First-principles data

Formula & Symmetry & Theory & Result \\
\hline
Li$_2$MnRh$_3$O$_8$ & R-3m, no. 166 & HSE06 hybrid DFT & sizes of the largest moments within atomic spheres (Mn) 2.88 μB; sizes of the largest moments within atomic spheres (Rh) 0.57 μB \\
Ba$_2$TiO$_3$F & P4/nmm, no. 129 & HSE06 hybrid DFT & sizes of the largest moments within atomic spheres (Ti) 0.66 μB \\
Li5Ce3S8 & R-3m & HSE06 hybrid DFT & sizes of the largest moments within atomic spheres (Ce) 0.98 μB \\
K$_2$Mn$_2$Br$_7$ & P-1, no. 2 & HSE06 hybrid DFT & sizes of the largest moments within atomic spheres (Mn) 4.24 μB; sizes of the largest moments within atomic spheres (Br) 0.14 μB \\
Na$_6$AgCl$_8$ & Fm-3m, no. 225 & HSE06 hybrid DFT & sizes of the largest moments within atomic spheres (Ag) 0.42 μB \\
RbAgCrBr6 & P312 & HSE06 hybrid DFT & sizes of the largest moments within atomic spheres (Cr) 3.02 μB; sizes of the largest moments within atomic spheres (Ag) 0.29 μB; sizes of the largest moments within atomic spheres (Br) 0.18 μB \\
Rb$_3$CuCd$_2$Cl$_9$ & P-3m1, no. 164 & HSE06 hybrid DFT & sizes of the largest moments within atomic spheres (Cu) 0.71 μB \\
NiScS$_2$ & P3m1, no. 156 & HSE06 hybrid DFT & sizes of the largest moments within atomic spheres (Ni) 0.95 μB \\